Computed values

With DFT-HSE06, we obtain for Ag₂ZnSnTe₄ (I4̄) a formation energy of -0.34 eV/atom.

With PET-OMAD-S (machine-learned potential), we obtain for Ga₅P₂As₂Sb (Imm2) a formation energy of -0.29 eV/atom.

With DFT-r2SCAN, we obtain for YHfPt₄Al₂ (P6̄m2) a formation energy of -1.24 eV/atom.

With DFT (LDA), we obtain for ordered PdGe₀.₂Si₀.₈ (P4/mmm) (remark: doubtful: it includes the strain energy of another functional's geometry) a formation energy of -0.34 eV/atom.

With MACE-MPA-0 (machine-learned potential), we obtain for Ta₅TiC₃ (P3m1) a formation energy of -0.64 eV/atom.

Calculations on V3Mo3Sb2 (R32) with PET-OMat-S (machine-learned potential) yield a formation energy of -0.11 eV/atom.

Calculations on Ba₂P (I4/mmm) with DFT-PBEsol yield a formation energy of -0.81 eV/atom.

Calculations on Hf₄ZnGaN₂ (P6̄m2) with DFT-HSE06 yield a formation energy of -1.08 eV/atom.

Calculations on Sc₄In₂AlN₇ (R3m) with r2SCAN+D3(BJ)-ATM yield a formation energy of -1.43 eV/atom.

With DFT-PBEsol, we obtain for PbZnSn₂Se₄ (C2/m) a formation energy of -0.43 eV/atom.

With r2SCAN+D4, we obtain for Cs3Au2Cl2Br3 (I4/mmm) a formation energy of -1.31 eV/atom.

Calculations on CdAc₂O₄ (I4/mmm) with N12 yield a formation energy of -2.43 eV/atom.